The reaction [C2H5O]* + MoO2Cl2 → Cl* + [C2H5O]MoO2Cl at a full inhibitor layer of ethanol (bound by EtOH + OH* → C2H5O* + H2O; 3.4 per nm²), less one molecule per cell, on OH-terminated a-MoO3 (4.1 OH/nm²) as a model for molybdenum native oxide (1.46 nm² periodic slab model) was studied in r2SCAN+rVV10 (remark: not checked against measurements; from a constrained structure, not a true saddle; one patch of a glass that a learned potential made; the constraint may raise the top; the products lie above the transition state), where its E_TS relative to the separated reactants equals -0.56 eV.